Computed values

Within r2SCAN+rVV10, the reaction Al-O + HCl → Al-Cl + H-O of one molecule with one Al-O bond in amorphous phase of HfAl$_{2}$O$_{5}$ (at one 1.68 Å bond picked as typical, with the attacked Al bonded to 4 O, and the leaving O to 2 Al at an angle of 139° to the bond, before the molecule comes) (remark: a learned potential made the glass) is found to have a Bader charge on Al at the site of attack of 2.49 e and a Bader charge on the leaving O atom of -1.62 e.